Calculated properties

[optB88-vdW//rev-vdW-DF2] cyclo-CCCHCH(O)CH adsorbed on Ir(100) (remark: the same calculation in rev-vdW-DF2 missed its lab check): E_f [H2O(g)/CH4(g)/H2(g) reference] = 5.57 eV
[RPBE//rev-vdW-DF2] CH2C surface species on a Ni2Al3(10-11) slab with aluminum termination (remark: the same calculation in rev-vdW-DF2 missed its lab check): E_f (vs. CH4(g), H2(g)) = 2.23 eV